Calculated properties

formula  symmetry  method  result
Y2Ru2Sn  C2/c, No. 15  r2SCAN  mean Bader charge (Y) 1.61 e; mean Bader charge (Ru) -1.38 e; mean Bader charge (Sn) -0.46 e
Ca3Pd3Ge  Cmcm  r2SCAN  electrons per atom (filled shells, Pd 4d) 9.6; band centre from the Fermi level (filled shells, Pd 4d) -3.14 eV; electrons per atom (filled shells, Ge 4s) 1.6; band centre from the Fermi level (filled shells, Ge 4s) -8.61 eV; electrons per atom (filled shells, Ge 4p) 3.4; band centre from the Fermi level (filled shells, Ge 4p) -2.89 eV
VRu2Rh8  C2/m, No. 12  r2SCAN  unscreened plasma energy of free electrons 4.53 eV; least unscreened plasma energy over polarisations 4.22 eV; lowest plasmon 9.39 eV; plasmonic quality −ε1/ε2 at 633 nm 0.75; sunlight absorbed by an opaque piece 20 %; daylight through a 10 nm film 8 %
Sc2Co5SnSi2  P4/mbm, No. 127  r2SCAN  net magnetic moment 0.23 μB/atom
PtGa5  I4/mcm  r2SCAN  interband ε2 (3 eV) 22; interband ε2 (5 eV) 6.9
PdSeS  P3m1, No. 156  r2SCAN+rVV10  states at the Fermi level 0.35 per eV per atom
CsUNbO6  P21/c, No. 14  HSE06  theoretical band gap 4.27 eV
Mg14ZrCu  P-6m2, No. 187  r2SCAN  states at the Fermi level per eV per atom of its element (Zr 4d) 1.56; states at the Fermi level per eV per atom of its element (Cu 3d) 0.050
Zr2Zn2Ga  Cmmm  r2SCAN  colour CIELAB (L*) 75; colour CIELAB (a*) 3; colour CIELAB (b*) 0.00; colour CIELAB (C*) 3
CaPt5Si3  Cmcm, No. 63  r2SCAN  interband ε2 (0.5 eV) 50; interband ε2 (0.75 eV) 34; interband ε2 (1 eV) 27; interband ε2 (1.25 eV) 22; interband ε2 (1.5 eV) 21; interband ε2 (2 eV) 18
A15 V3Ge  -  r2SCAN  states at the Fermi level 1.31 per eV per atom
Pd2RuTe6  Pnnm  r2SCAN+rVV10  nearest neighbours (Ru–Te) 2.63 Å; nearest neighbours (Pd–Te) 2.66 Å
Cr2CoIr5  Amm2, No. 38  r2SCAN  magnetisation 0.087 T; spin polarisation at Fermi level 27 %
HfTa4Mn5  P4/mmm  r2SCAN  elastic constant (C11) 467 GPa; elastic constant (C12) 120 GPa; elastic constant (C13) 120 GPa; elastic constant (C33) 457 GPa; elastic constant (C44) 88.0 GPa; elastic constant (C66) 90.5 GPa
ScInW2O8  P-3m1  r2SCAN+U  formation energy -2.40 eV/atom
Rb2HPO4·2H2O  P21/c, No. 14  r2SCAN  elastic constant (C44) 11.8 GPa; elastic constant (C55) 17.9 GPa; elastic constant (C66) 3.9 GPa; elastic constant (C15) 9.5 GPa; elastic constant (C25) -3.1 GPa; elastic constant (C35) 8.6 GPa
KF  Fm-3m, No. 225  r2SCAN with spin–orbit coupling  valence split off energy 0.063 eV; valence spin splitting 0.00 meV; valence spin splitting coefficient α 0.00 eV Å; conduction spin splitting 0.00 meV; conduction spin splitting coefficient α 0.00 eV Å
ScZrPSe  R3m, No. 160  r2SCAN  wavelength (dip in reflectance) 520 nm; reflectance (dip in reflectance) 32 %
C6H4BrNO  P21/c, No. 14  r2SCAN+rVV10  mean Bader charge (C) 0.35 e; mean Bader charge (H) 0.12 e; mean Bader charge (O) -1.17 e; mean Bader charge (N) -1.30 e; mean Bader charge (Br) -0.10 e
Ti2TaNb5  I4/mmm, No. 139  r2SCAN  mean Bader basin volume (Ti) 12.2 Å³; mean Bader basin volume (Ta) 20.3 Å³; mean Bader basin volume (Nb) 19.5 Å³
MgNiSnO(PO4)2  Pnma, No. 62  r2SCAN+U  volume 12.2 Å³/atom
LaYCo2Si2  P4mm, No. 99  r2SCAN  electrons per atom (filled shells, La 5d) 2.4; band centre from the Fermi level (filled shells, La 5d) -2.13 eV; electrons per atom (filled shells, La 4f) 0.2; band centre from the Fermi level (filled shells, La 4f) -1.74 eV; electrons per atom (filled shells, Y 4d) 2.2; band centre from the Fermi level (filled shells, Y 4d) -2.31 eV
Cu3Fe2(SeO3)6  P21/c, No. 14  r2SCAN+U  electrons per atom (filled shells, Cu 3d) 9.2; band centre from the valence band top (filled shells, Cu 3d) -3.41 eV; electrons per atom (filled shells, Fe 3d) 5.6; band centre from the valence band top (filled shells, Fe 3d) -5.91 eV; electrons per atom (filled shells, Se 4p) 2.1; band centre from the valence band top (filled shells, Se 4p) -4.99 eV
Fe2InBr8  Cm, No. 8  r2SCAN+U+rVV10  volume 30.9 Å³/atom